When the band of the O-H stretch of weakly hydrogen-bonded OH bonded to Si (the lower in wavenumber of 2 such; one mode per cell) at the reacting site before the step O-H* + Hf(NEtMe)4 → O-Hf(NEtMe)3* + HNEtMe on hydroxylated (101) face of α-cristobalite SiO₂ with 4.9 OH nm⁻² present as single silanols (cell area 1.6 nm²) is calculated with r2SCAN+rVV10, the ⟨d⟩ of the stretching bonds is 0.968 angstrom, the k∥ (Cartesian, interatomic, along the bond) is 47.1 eV/Å² and the HB length (H...O) is 2.30 angstrom.
When a surface Hf atom (bonded to 6 O, and to C of the adsorbate; 1.4 Å below the adsorbate-free surface's top heavy atom) beside intact adsorbed Pt(MeCp)Me3 on clean (1̄11)-oriented monoclinic HfO₂ surface (coverage = 0.76/nm2) is calculated with HSE06 ΔSCF on r2SCAN+rVV10 geometries (remark: its lab check passed, but had no case like this; its calibration, in a metal, may not carry over; less sure for a transition metal in a compound), the Hf 4f7/2 core-level binding energy (CLBE, from the surface's pre-adsorption vacuum level, aligned to one measured peak) is 21.66 eV.